Calculated properties

r²SCAN predicts that an O atom (bonded to 2 In and 1 Ga; 2.93 Å from the defect) at interstitial H (charge -1; as H on metal; nearest metals Zn at 1.7 Å, In at 1.9 Å, In at 3.4 Å, Zn at 3.5 Å and Ga at 3.5 Å) in amorphous InGaZnO4 of low density (4.75 g/cm³) (remark: such values missed their lab check; a learned potential made the glass; usually not the lowest form at this charge; includes a lasting rearrangement of the glass) has an oxygen-17 quadrupolar coupling C_Q of 5.41 MHz and an electric field gradient asymmetry parameter of 0.25.
r2SCAN+rVV10//rev-vdW-DF2 gives NH2N* → NH2* + N* on Ru(0001) (remark: the same calculation in rev-vdW-DF2 missed its lab check) a forward barrier Ea,fwd, referenced to the adsorbed reactant of 0.57 eV.